First-principles data

DFT (r2SCAN) gives Li2CdTiO4 (I-42m) an energy of formation of -2.40 eV/atom. DFT (r2SCAN) predicts that Co3Al2B2 (P2/m) has an energy of formation of -0.37 eV/atom. r²SCAN+rVV10 predicts that In4Sb3P (P-43m) has an energy of formation of -0.20 eV/atom. DFT (r2SCAN) predicts that Ta4InC2 (Cmcm) has an energy of formation of -0.34 eV/atom. r²SCAN+rVV10 gives Sr2OI2 (Ibam) an energy of formation of -2.42 eV/atom. r²SCAN+D4 predicts that Sb2TeSe5 (Cmcm) has an energy of formation of -0.06 eV/atom. DFT (r2SCAN) predicts that Zr3TiO8 (I-42m) has an energy of formation of -3.62 eV/atom. DFT (r2SCAN) gives potassium orthovanadate (K3VO4) (I-42m) an energy of formation of -2.31 eV/atom. DFT (r2SCAN) predicts that Ca2Rh3Ge (R-3m) has an energy of formation of -0.69 eV/atom. DFT (r2SCAN) predicts that YCo2Ga3 (Cmcm) has an energy of formation of -0.41 eV/atom. r²SCAN+rVV10 predicts that Y3InO6 (Ia-3) has an energy of formation of -3.39 eV/atom. DFT (r2SCAN) gives Zr3GaN (Cmcm) an energy of formation of -1.19 eV/atom.